Q: What does PBE+D3(BJ) give for cristobalite-type boron arsenate ((001) in-plane biaxial strain of -1.5%)?
A: The elastic strain energy is 0.986 meV/atom and the average in-plane stress (σxx + σyy)/2 (tensile > 0) is -0.912 GPa.

Q: What does PBEsol give for ordered Sc0.5In0.5N (P3m1) ((0001) in-plane biaxial strain of -2%)?
A: The elastic strain energy is 8.370 meV/atom and the average in-plane stress (σxx + σyy)/2 (tensile > 0) is -4.558 GPa.

Q: What does PBE give for AlNaAsI (Fmmm) ((010) in-plane biaxial strain of +1%)?
A: The elastic strain energy is 0.711 meV/atom and the average in-plane stress (σxx + σyy)/2 (tensile > 0) is 0.508 GPa.

Q: What does MACE-MPA-0 (machine-learned potential) give for Mn3ZnO7 (R-3) ((0001) in-plane biaxial strain of -2%)?
A: The elastic strain energy is 9.940 meV/atom and the average in-plane stress (σxx + σyy)/2 (tensile > 0) is -6.993 GPa.